DFT results

## aqueous half-reaction [MoF5(OH)]⁻ + H⁺ + e⁻ ⇌ [MoF5(H2O)]⁻
LC-ωPBE-D3(BJ)/SMD//B3LYP-D4 with no outer waters results
remark: the same calculation in ωB97M-V/SMD missed its lab check; the method's mean absolute error on like measurements is 0.44 V
E° vs SHE: 0.68 V

## clean (100)-oriented TiN surface, RuO4 adsorbed, 1.16 nm² supercell
transition-state theory on r²SCAN+rVV10 results
remark: not checked against measurements; the adsorbed molecule has a nearly broken bond
Ea(molecular desorption, 250 °C) in the Arrhenius rate law: 8.67 eV
log10 A (s⁻¹), molecular desorption, 250 °C: 17.5
150 °C rate constant for desorption as the intact molecule, as log10(k/s⁻¹): -85.8
250 °C rate constant for desorption as the intact molecule, as log10(k/s⁻¹): -66.1
350 °C rate constant for desorption as the intact molecule, as log10(k/s⁻¹): -52.7
450 °C rate constant for desorption as the intact molecule, as log10(k/s⁻¹): -43.0

## a-In-Zn-O (cation ratio In:Zn = 1:5), O atom (bonded to 4 Zn; 1.93 Å from the defect) at interstitial H (charge +1; as a hydroxyl; nearest metals Zn at 2.5 Å, Zn at 2.5 Å, Zn at 2.5 Å, Zn at 2.6 Å and Zn at 2.7 Å)
LAK on r²SCAN geometries results
remark: such values missed their lab check; a learned potential made the glass
C_Q (e²qQ/h) of ¹⁷O: -1.92 MHz

## hydroxylated m-ZrO2(-111) surface (4.5 bridging OH/nm²), reaction O-H* + MoO2Cl2 → O-MoO2Cl* + HCl at a full inhibitor layer of ethanol (bound by EtOH + OH* → C2H5O* + H2O; 4.5 per nm²), less one molecule per cell,, 1.33 nm² supercell, gas pressure 10 Pa
transition-state theory on optB88-vdW//r²SCAN+rVV10 results
remark: not checked against measurements; a higher saddle may lie on the way; an unconfirmed saddle; with estimated vibrations
activation energy for reaction out of the adsorbed state from the Arrhenius equation at 400 °C: 0.34 eV
log10 of the first-order rate constant for reaction of the adsorbed species, in s⁻¹, at 400 °C: 10.7
log10 of the probability of reaction per gas-surface collision at 400 °C: 0.0

## clean W(110) surface, trichloro(cyclopentadienyl)hafnium adsorbed on a full inhibitor layer of aniline (bound by aniline → C6H6N* + ½ H2; 2.0 per nm²), less one molecule per cell,, 1.48 nm² supercell
r²SCAN+rVV10 results
remark: not checked against measurements
E_ads of the molecule (negative = bound): -2.68 eV

## P42/nmc-phase HfO2 whose cation sites are 6.25% La and whose O sites are 1.56% vacant, the vacancies compensating the dopant, coherent with the (111) plane of the polar phase at -3% biaxial strain, in its own most stable orientation, one SQS supercell (Hf30La2O63)
DFT-PBEsol results
remark: not checked against measurements; the tetragonal cell is distorted, and is tetragonal only on average
theoretical E_gap (counting any defect levels): 4.2 eV

## Ta (space group Im-3m, No. 229), randomly placed interstitial C atoms, concentration of 6.0 per 100 host sites, no thermal vibrations, isotropic average
LDA + Kubo-Greenwood on PBEsol geometries results
remark: not checked against measurements
residual resistivity ρ0: 29.2 μΩ cm
ratio of residual resistivity ρ0 to defect content: 4.9 μΩ cm per % of sites

## clean Ir(111) surface, O atom (in CO; bonded to C; one of 2 alike) of reacted Mo(CO)6 (split into C4MoO4 (on Ir) and 2 × CO (on Ir)), areal coverage of 0.98 per square nanometer
PBEsol ΔSCF on r²SCAN+rVV10 geometries results
remark: its lab check passed, but had no case like this; other products may be lower
O 1s XPS peak position on a Fermi-referenced binding-energy scale calibrated with one measured line: 532.08 eV

## vacuum-separated Hf0.5Zr0.5O2 (001) slab containing 6 cation planes and constructed from the nonpolar orthorhombic structure (space group Pbcn), indices defined for lattice constants 5.0, 5.7, 5.2 Å, hafnium and zirconium occupying alternate planes, nothing adsorbed
r²SCAN+rVV10 results
remark: not checked against measurements; the k-mesh can miss a band edge
ionisation energy (mean of both faces): 6.85 eV
electron affinity χ (two-surface average): 2.75 eV
theoretical E_gap (counting any surface states): 4.1 eV

## an O vacancy near the interface of amorphous HfO2 on amorphous In2O3, 2.0 Å into the amorphous HfO2 from interface 1, total charge +2, reaction: H in the O vacancy + H on a nearby anion → the vacancy + H2
DFT-r2SCAN results
remark: one path at one site in one model; the H2 is bound to the site; not checked against measurements
forward barrier height: 0.88 eV

## AlAs, aluminum-site tantalum (TaAl), neutral defect with 2 unpaired electrons, concentration 1 × 10²⁰ cm⁻³
r²SCAN + T-matrix and Boltzmann transport results
remark: this method missed its lab check; leaves out scattering by the defect's spin or reorientation
mean phonon-defect scattering rate τ⁻¹ at a frequency of 0.5 THz: 0.085 ns⁻¹
mean phonon-defect scattering rate τ⁻¹ at a frequency of 1 THz: 2.1 ns⁻¹
mean phonon-defect scattering rate τ⁻¹ at a frequency of 1.5 THz: 34 ns⁻¹
mean phonon-defect scattering rate τ⁻¹ at a frequency of 2 THz: 210 ns⁻¹
mean phonon-defect scattering rate τ⁻¹ at a frequency of 3 THz: 68 ns⁻¹
mean phonon-defect scattering rate τ⁻¹ at a frequency of 4 THz: 54 ns⁻¹

## ZrTiAs (space group I4/mmm, No. 139), at the r2SCAN equilibrium geometry
DFT-r2SCAN results
average Fermi velocity: 4.57 ×10⁵ m/s

## the first intermediate in the aqueous cleavage of the Si-O bond of Si(CH2SiH3)(OH)2-OSiH3 (a cluster model of a low-k film or a silane's monolayer) by HF2⁻, 3 further explicit waters, etchant at 1 mol/L, associative path; at this point: adduct
ωB97M-V/SMD//B3LYP-D4 results
Wiberg bond index of the Si–O bond to the leaving group: 0.68
net atomic charge of the silicon centre from intrinsic atomic orbitals: 1.82 e
IAO atomic charge on the departing O atom: -1.02 e
bond order (Wiberg) of the new Si–F linkage: 0.48

## clean Ru(0001) surface, reaction Hf(NMe2)4 → C8H23HfN4* + H* (by C-H scission; Hf(NMe2)4 = tetrakis(dimethylamido)hafnium) at a full inhibitor layer of benzenethiol (bound by PhSH → C6H5* + S* + ½ H2; 1.9 per nm²), 1.57 nm² supercell, gas pressure 10 Pa
transition-state theory on r²SCAN+rVV10 results
remark: not checked against measurements; the inhibitors move aside, over an unknown barrier; with estimated vibrations
activation energy for reaction out of the adsorbed state from the Arrhenius equation at 250 °C: 1.08 eV
base-10 logarithm of the Arrhenius A factor for reaction from the adsorbed precursor state in s⁻¹ at 250 °C: 8.6
log10 of the first-order rate constant for reaction of the adsorbed species, in s⁻¹, at 250 °C: -1.8
log10(k_rev/s⁻¹) at 250 °C: 5.1
log10 of the probability of reaction per gas-surface collision at 250 °C: -13.0

## hydrogen-covered silicon (001)-2×1 surface with its in-plane lattice parameter changed by +1.5%, reaction H* + H* → H2(g) (recombinative desorption; both atoms leave one Si atom) with both atoms from the first of two neighbouring top atoms that aren't dimerised (SiH-H and SiH-H), 2.44 nm² surface cell
ωB97M-V//r²SCAN+rVV10 with a CCSD(T) cluster correction results
remark: not checked against measurements
reaction energy to the separated products: 1.95 eV
reaction energy with products still adsorbed: 2.12 eV

## GaAs, Al_i migration, path: the lowest for long-range travel, charge +1
DFT-r2SCAN results
remark: a rival form or path lies close; this method missed its lab check
activation energy for migration under hydrostatic strain, volume change -1.5%: 1.465 eV
activation energy for migration under hydrostatic strain, volume change +1.5%: 1.397 eV
migration energy at -2% biaxial strain in the (001) plane for the most favorable orientation: 1.452 eV
migration energy at +2% biaxial strain in the (001) plane for the most favorable orientation: 1.351 eV
migration energy at -1% strain under uniaxial stress along [110], most favorable orientation: 1.413 eV
migration energy at +1% strain under uniaxial stress along [110], most favorable orientation: 1.384 eV